Q: What does DFT (r2SCAN) give for monoclinic PdMnO$_{4}$ in P2$_{1}$/c (remark: without LO-TO splitting)?
A: The highest Γ-point phonon frequency is 741 1/cm.

Q: What does r2SCAN+U give for monoclinic WMnYNaO$_{6}$ in P2$_{1}$ (remark: without LO-TO splitting)?
A: The highest Γ-point phonon frequency is 825 1/cm.

Q: What does HSEsol give for rhombohedral TaCu$_{3}$Te$_{3}$S in R3m (remark: without LO-TO splitting)?
A: The highest Γ-point phonon frequency is 416 1/cm.

Task: estimate the DFT (r2SCAN) result for Cu2Ga2Se3S in C2 (remark: without LO-TO splitting).
Answer: highest Γ-point phonon frequency 327 1/cm

Task: estimate the HSEsol result for tetragonal Tl$_{2}$SeBr$_{4}$Cl$_{2}$ in I4/mmm (remark: without LO-TO splitting).
Answer: highest Γ-point phonon frequency 278 1/cm

Q: What does r2SCANh give for orthorhombic strontium thioaluminate (SrAl$_{2}$S$_{4}$) in Fddd (remark: without LO-TO splitting)?
A: The highest Γ-point phonon frequency is 532 1/cm.

Task: estimate the hybrid DFT (HSE06) result for CaGeTe2 in R-3m (remark: without LO-TO splitting).
Answer: highest Γ-point phonon frequency 196 1/cm

Task: estimate the r2SCANh result for trigonal dysprosium oxysulfide (Dy$_{2}$O$_{2}$S) in P-3m1 (remark: without LO-TO splitting).
Answer: highest Γ-point phonon frequency 481 1/cm

Q: What does r2SCANh give for tetragonal TiCdLi$_{2}$O$_{4}$ in I-42m (remark: without LO-TO splitting)?
A: The highest Γ-point phonon frequency is 754 1/cm.

Q: What does r2SCANh give for Sc2TiO5 in Cmc21 (remark: without LO-TO splitting)?
A: The highest Γ-point phonon frequency is 758 1/cm.

Q: What does r2SCANh give for monoclinic zirconium dioxide in P2$_{1}$/c (remark: without LO-TO splitting)?
A: The highest Γ-point phonon frequency is 758 1/cm.
Experimentally, it has a highest zone-centre phonon of 757 cm⁻¹ (monoclinic, highest Raman-active mode, Raman spectroscopy).

Task: estimate the r2SCAN+U result for rhombohedral VIn$_{3}$O$_{6}$ in R-3 (remark: without LO-TO splitting).
Answer: highest Γ-point phonon frequency 663 1/cm

Q: What does r2SCAN+rVV10 give for cubic InGd$_{3}$O$_{6}$ in Ia-3 (remark: without LO-TO splitting)?
A: The highest Γ-point phonon frequency is 575 1/cm.

Q: What does r2SCAN+U give for Fe-langasite Fe$_{3}$Sr$_{3}$SbSi$_{2}$O$_{14}$ (remark: without LO-TO splitting)?
A: The highest Γ-point phonon frequency is 987 1/cm.

Task: estimate the DFT (r2SCAN) result for orthorhombic TiZr$_{2}$O$_{6}$ in Pbcn (remark: without LO-TO splitting).
Answer: highest Γ-point phonon frequency 847 1/cm

Q: What does DFT (r2SCAN) give for rhombohedral Zr$_{7}$Ba$_{2}$O$_{16}$ in R-3 (remark: without LO-TO splitting)?
A: The highest Γ-point phonon frequency is 758 1/cm.

Q: What does r2SCAN+D4 give for trigonal AlGeTe$_{3}$ in P-31m (remark: without LO-TO splitting)?
A: The highest Γ-point phonon frequency is 294 1/cm.

Task: estimate the HSEsol result for Ca2Cd2TeSe3 in C2 (remark: without LO-TO splitting).
Answer: highest Γ-point phonon frequency 222 1/cm

Q: What does DFT (r2SCAN) give for tetragonal CdNa$_{2}$SiO$_{4}$ in I-42m (remark: without LO-TO splitting)?
A: The highest Γ-point phonon frequency is 879 1/cm.

Task: estimate the r2SCANh result for wurtz-stannite MgCu$_{2}$SiS$_{4}$ (remark: without LO-TO splitting).
Answer: highest Γ-point phonon frequency 527 1/cm

Q: What does PBEsol+U give for V4O7 in P-1 (remark: without LO-TO splitting)?
A: The highest Γ-point phonon frequency is 724 1/cm.

Q: What does HSEsol give for orthorhombic Cd$_{4}$SeS$_{3}$ in Pmn2$_{1}$ (remark: without LO-TO splitting)?
A: The highest Γ-point phonon frequency is 300 1/cm.

Task: estimate the hybrid DFT (HSE06) result for orthorhombic indium titanate (In$_{2}$TiO$_{5}$) in Pnma (remark: without LO-TO splitting).
Answer: highest Γ-point phonon frequency 832 1/cm

Task: estimate the r2SCAN+rVV10 result for monoclinic sodium tellurate dihydrate (Na$_{2}$H$_{4}$TeO$_{6}$) in C2/c (remark: without LO-TO splitting).
Answer: highest Γ-point phonon frequency 3337 1/cm

Q: What does DFT (r2SCAN) give for triclinic W$_{2}$Sr$_{5}$N$_{7}$ in P-1 (remark: without LO-TO splitting)?
A: The highest Γ-point phonon frequency is 902 1/cm.

Q: What does hybrid DFT (HSE06) give for hexagonal Be$_{3}$BaO$_{4}$ in P-62c (remark: without LO-TO splitting)?
A: The highest Γ-point phonon frequency is 966 1/cm.

Q: What does r2SCAN+rVV10 give for rhombohedral ScBiTe$_{3}$ in R3m (remark: without LO-TO splitting)?
A: The highest Γ-point phonon frequency is 234 1/cm.

Task: estimate the DFT (r2SCAN) result for monoclinic TaBiBa$_{2}$O$_{6}$ (remark: without LO-TO splitting).
Answer: highest Γ-point phonon frequency 774 1/cm

Task: estimate the r2SCANh result for Ag2InGaO4 in P-3m1 (remark: without LO-TO splitting).
Answer: highest Γ-point phonon frequency 684 1/cm

Q: What does r2SCAN+U give for monoclinic Nb$_{2}$MnMg$_{2}$O$_{8}$ in C2/c (remark: without LO-TO splitting)?
A: The highest Γ-point phonon frequency is 847 1/cm.

Q: What does hybrid DFT (HSE06) give for triclinic NbLi$_{7}$O$_{6}$ in P1 (remark: without LO-TO splitting)?
A: The highest Γ-point phonon frequency is 753 1/cm.

Task: estimate the DFT (r2SCAN) result for PbLu2Se4 in Pnma (remark: without LO-TO splitting).
Answer: highest Γ-point phonon frequency 213 1/cm